Simulation summary

With r2SCAN, we obtain for a Ge3Si(102) slab in I-42d a surface energy σ of 1.32 J/m2.
With r2SCAN, we obtain for BeTiSi in Imma (spin-orbit: if heavy) a lowest principal value of ρe-ph at 300 K from r2SCAN with any correction for spin-orbit interaction of 16.54 uOhm cm, a r2SCAN electrical resistivity anisotropy ratio (max/min, including any SOC correction) of 1.62, a r2SCAN Ziman electron-phonon resistivity at 77 K, SOC-corrected where applicable of 1.12 uOhm cm, a phonon-limited TCR at 300 K of 0.444 % per K, a Drude relaxation time at 300 K (r2SCAN, with any spin-orbit correction) of 43.9 fs and an unscreened plasma frequency (r2SCAN, spin-orbit corrected where applicable) of 2.26 eV.
With PBEsol, we obtain for rock-salt BaPo a formation energy per atom of -1.56 eV/atom.
With r2SCAN, we obtain for In3Au2Rb in P-3m1 (remark: with spin-orbit coupling) an energy above the lowest-energy combination of other phases of 55 meV per atom.
With HSE06, we obtain for GaZnF5 in P-1 (carriers: electrons) a HSE06 electron effective mass along the lightest direction of 0.46 m_0, an effective mass m* of electrons along the axis of largest mass from the HSE06 hybrid functional of 0.50 m_0, an assured conduction-band density of states effective mass at the HSE06 level of 0.48 m_0, an n-type Fermi surface complexity factor Nv*K* from HSE06 of 1, an assured Fermi surface complexity factor for electrons from HSE06 of 1 and a min[E_CB2(k) − E_CB1(k)] for k near the CBM (HSE06, up to 5 eV) of 3.74 eV.
With PBEsol, we obtain for full-Heusler SnPd2Sc a 300 K nanowire resistivity for a square cross section 8 nm on a side of 68.1 uOhm cm.
Calculations on CuSbTe2 in Pnma with HSE06+D3 yield a mean atomic volume of 27.1 Å³/atom.
With r2SCAN+rVV10, we obtain for a β-SbO2(11-1) slab a surface energy σ of 0.95 J/m2.
Calculations on OsNb4Ge3 in I4/mcm with r2SCAN yield a formation energy per atom of -0.38 eV/atom.
Calculations on Ga7InSe11 in P1 with r2SCAN+rVV10 yield a mean atomic volume of 25.5 Å³/atom.
With r2SCAN, we obtain for Ga3AsS3 in Pmm2 an incompressibility of 45 GPa.
With r2SCAN, we obtain for CaTe in P63/mmc a calculated minimum direct band gap of 2.90 eV.
With r2SCAN+rVV10, we obtain for BiGa in Pbcm a magnetic moment per atom of 0.00 μB/atom.
Calculations on GdVO4 in I41/amd with r2SCAN yield a shear modulus μ of 49 GPa and a modulus of elasticity in tension of 130 GPa.
With B3LYP, we obtain for Ti8Ga2GeO21 in Imm2 a calculated band gap in the presence of spin-orbit coupling of 4.95 eV, a ρ_calc of 3.50 g/cm^3 and an energy above the lowest-energy combination of other phases of 75 meV per atom.
With r2SCAN, we obtain for a tetragonal InTlSe2(110) slab an ionization potential of 4.75 eV.
Calculations on NdKF4 in P-6 with r2SCAN yield a ρ_calc of 4.89 g/cm^3 and an energy above the lowest-energy combination of other phases of 11 meV per atom.
Calculations on the (103) surface of TiCr2SiB4 in Pmmm with r2SCAN yield a surface energy σ of 2.29 J/m2.
Calculations on Ge in P41212 with r2SCAN yield a ρ_calc of 5.18 g/cm^3 and a cohesive energy of the solid of 3.84 eV/atom. In the lab, Ge (Fd-3m) shows a density of 5.33 g/cm³ (300 K, intrinsic). In the lab, Ge (diamond structure, Fd-3m) shows a cohesive energy of 3.85 eV per atom (single crystal).
With r2SCAN, we obtain for ZnMgGe2As4 in P2221 a ρ_calc of 4.70 g/cm^3, an energy above the lowest-energy combination of other phases of 16 meV per atom and a cohesive energy of the solid of 3.08 eV/atom.
Calculations on Pt3Cs4S5 in R-3 with r2SCAN yield a calculated minimum direct band gap of 1.92 eV.
With r2SCAN, we obtain for TaTi2N3 in P63/mmc a width of the photon-energy range with indefinite permittivity of 0.00 eV, a C* (CIE L*C*h) of 22, a CIELAB lightness of 83, a CIELAB a* of 0.00, a CIELAB yellow-blue coordinate b* of 22 and a lowest plasma energy Ep over electric-field directions of 2.25 eV.
Calculations on FeF3 in Pm-3m with r2SCAN+U yield a formation energy per atom of -2.63 eV/atom. Experimentally, FeF3 (R-3c) has a formation enthalpy of -1042 kJ/mol (298 K).
Calculations on ZnMgBr4 in P21/c with HSE06 yield a calculated band gap of 4.76 eV.